Simulation summary

According to rev-vdW-DF2, HfMoSe4 (P-6m2) (at 6 GPa) has a unit cell dimension a of 3.401 Å, a c lattice constant of 12.14 Å, a theoretical density of 8.060 g/cm^3, a mean nearest-neighbor separation of 2.583 Å and a mean distance d_avg of the 6 nearest atoms from the Hf site of 2.618 Å.

At the PBEsol level, the strontium titanium oxide SrTiO3 (Amm2, No. 38) (at 1.5 GPa) shows a unit cell dimension a of 3.885 Å, a b lattice parameter of 5.496 Å, a c lattice constant of 5.497 Å, a theoretical density of 5.192 g/cm^3, a mean nearest-neighbor separation of 2.087 Å and a shortest Sr nearest-neighbour distance of 2.722 Å. In experiments on SrTiO3 (perovskite, Pm-3m) at ambient pressure, the density is 5.12 g/cm³ (from unit-cell volume).

According to r2SCAN+rVV10, CdCl2-type NiCl2 (R-3m) has a unit cell dimension a of 3.444 Å, a c lattice constant of 17.10 Å, a theoretical density of 3.675 g/cm^3, a mean nearest-neighbor separation of 2.387 Å, a shortest Ni nearest-neighbour distance of 2.387 Å and a longest Ni–X distance (X = first-shell neighbor) of 2.387 Å. In experiments on it, a = 3.478, c = 17.41 Å and the density is 3.55 g/cm³.

At the PBEsol level, the copper cobalt bismuth oxide CuCo2BiO4 (C2/m, No. 12) shows a unit cell dimension a of 12.76 Å, a b lattice parameter of 2.930 Å, a c lattice constant of 4.839 Å, a theoretical density of 8.411 g/cm^3, a mean nearest-neighbor separation of 1.968 Å and a conventional unit-cell parameter β of 97.53 degrees.

At the PBEsol level, a 2D sheet of hafnium zirconium selenide HfZrSe4 shows a unit cell dimension a of 3.729 Å, a b lattice parameter of 6.443 Å, a mean nearest-neighbor separation of 2.660 Å, a distance between the outermost atomic planes of 3.155 Å, a shortest Hf nearest-neighbour distance of 2.656 Å and a longest Hf–X distance (X = first-shell neighbor) of 2.660 Å.

According to PBEsol, HgS (P3121) (at 4 GPa) has a unit cell dimension a of 3.812 Å, a c lattice constant of 9.318 Å, a theoretical density of 9.885 g/cm^3 and a ΔV/V0 of -5.113 %. In the lab, HgS (cinnabar, P3121) at ambient pressure shows a = 4.146, c = 9.497 Å and a density of 8.1 g/cm³.

According to PBE, SnSiO4 (Pmmm) has a unit cell dimension a of 2.972 Å, a b lattice parameter of 6.431 Å, a c lattice constant of 6.551 Å, a theoretical density of 5.591 g/cm^3 and a mean nearest-neighbor separation of 1.895 Å.

At the PBE level, the zirconium molybdenum silicide ZrMoSi4 (P2, No. 3) shows a unit cell dimension a of 4.815 Å, a b lattice parameter of 6.647 Å, a c lattice constant of 8.454 Å, a theoretical density of 5.515 g/cm^3, a mean nearest-neighbor separation of 2.578 Å and a conventional unit-cell parameter β of 90.46 degrees.

According to PBEsol, ZnCdSeTe (P3m1, No. 156) (+2.4% uniaxial strain along [11-20]) has a unit cell dimension a of 4.254 Å, a c lattice constant of 7.098 Å, a theoretical density of 5.641 g/cm^3, a mean nearest-neighbor separation of 2.580 Å, a shortest Zn nearest-neighbour distance of 2.536 Å and a longest Zn–X distance (X = first-shell neighbor) of 2.628 Å.

At the PBE level, hcp Ir (P63/mmc, No. 194) (-1.5% biaxial strain in the (11-20) plane) shows a unit cell dimension a of 2.726 Å, a c lattice constant of 4.379 Å, a theoretical density of 22.36 g/cm^3, a mean nearest-neighbor separation of 2.697 Å, a shortest Ir nearest-neighbour distance of 2.697 Å and a longest Ir–X distance (X = first-shell neighbor) of 2.781 Å. When unstrained Ir (fcc, Fm-3m) is measured, the density is 22.56 g/cm³.

According to PBEsol, chalcopyrite GaCuSe2 has a unit cell dimension a of 5.590 Å, a c lattice constant of 11.12 Å, a theoretical density of 5.568 g/cm^3, a mean nearest-neighbor separation of 2.402 Å, a shortest Se nearest-neighbour distance of 2.388 Å and a longest Se–X distance (X = first-shell neighbor) of 2.444 Å. Measurements on GaCuSe2 (I-42d) find a = 5.618, c = 11.01 Å (chalcopyrite, 298 K) and a density of 5.56 g/cm³ (chalcopyrite).

At the PBE level, Nb3Ta3C2N4 (Pm, No. 6) (-1% biaxial strain in the (010) plane) shows a unit cell dimension a of 5.171 Å, a b lattice parameter of 5.894 Å, a c lattice constant of 5.247 Å, a theoretical density of 10.75 g/cm^3, a mean nearest-neighbor separation of 2.088 Å and a shortest Ta nearest-neighbour distance of 2.030 Å.